Calculated properties

According to DFT (LDA), CoGaGe in F-43m has an average DOS within approximately ±0.2 eV of the Fermi level of 0.632 states/eV per atom and an average band velocity magnitude at EF of 5.980 10⁵ m/s.

At the r²SCAN+D3(BJ)+SOC level, Ga3AlN2As2 in Cm shows an average DOS within approximately ±0.2 eV of the Fermi level of 0.037 states/eV per atom.

According to PBEsol+SOC, Hf2InC in R-3m has an average DOS within approximately ±0.2 eV of the Fermi level of 0.245 states/eV per atom and an average band velocity magnitude at EF of 6.052 10⁵ m/s.

At the mBEEF level, WFe in Cmmm shows an average DOS within approximately ±0.2 eV of the Fermi level of 1.049 states/eV per atom.

According to DFT-PBEsol, Ti2SeS in Imma (on the lattice of Zr2SeS) (remark: doubtful) has an average DOS within approximately ±0.2 eV of the Fermi level of 1.016 states/eV per atom.

According to DFT (r2SCAN), cubic TaC (-1.5% uniaxial strain along [111]) has an average DOS within approximately ±0.2 eV of the Fermi level of 0.298 states/eV per atom, an average band velocity magnitude at EF of 9.963 10⁵ m/s, an E(ε) − E(0) of 3.437 meV per atom and a uniaxial stress σ (positive in tension) of -6.788 GPa.

According to DFT-PBEsol, W2MoPt in Pmmm has an average DOS within approximately ±0.2 eV of the Fermi level of 0.842 states/eV per atom, an average band velocity magnitude at EF of 4.113 10⁵ m/s, a Drude plasma energy ħω_p averaged over directions of 6.074 eV and a direction-averaged ρλ of 7.691 10⁻¹⁶ Ω m².

According to DFT (LDA), MgTi2C in P63/mmc has an average DOS within approximately ±0.2 eV of the Fermi level of 0.796 states/eV per atom.

According to DFT (r2SCAN), Sc2HfN3 in I4/mmm has an average DOS within approximately ±0.2 eV of the Fermi level of 0.172 states/eV per atom.

According to SOGGA11, HfNbW2C4 in Pmm2 has an average DOS within approximately ±0.2 eV of the Fermi level of 0.393 states/eV per atom.

According to DFT-PBEsol, B3AlAsSb3 in R3m has an average DOS within approximately ±0.2 eV of the Fermi level of 0.201 states/eV per atom.

According to LAK, CaIr2SiPb in I4mm (on the lattice of CaIr2SiGe) has an average DOS within approximately ±0.2 eV of the Fermi level of 0.240 states/eV per atom.

According to AM05, TaMoCo6 in P-6m2 (on the lattice of TaMoRh6) (remark: doubtful) has an average DOS within approximately ±0.2 eV of the Fermi level of 1.158 states/eV per atom, a spin polarisation near the Fermi level of -43.67 % and a maximum spin magnetic moment on a single atom of 0.821 μB.

At the DFT-PBEsol level, V5Al in Cmmm shows an average DOS within approximately ±0.2 eV of the Fermi level of 0.982 states/eV per atom.

At the DFT (r2SCAN) level, BaAu2InSn in I-4m2 shows an average DOS within approximately ±0.2 eV of the Fermi level of 0.445 states/eV per atom, a Drude plasma energy ħω_p averaged over directions of 5.019 eV, a ħω_p,ab of 5.566 eV, a c-axis Drude plasma frequency of 3.690 eV, a direction-averaged ρλ of 15.03 10⁻¹⁶ Ω m² and a resistivity–mean free path product in the basal plane of 12.04 10⁻¹⁶ Ω m².

At the rSCAN level, YTiPO in P4/nmm shows an average DOS within approximately ±0.2 eV of the Fermi level of 0.416 states/eV per atom.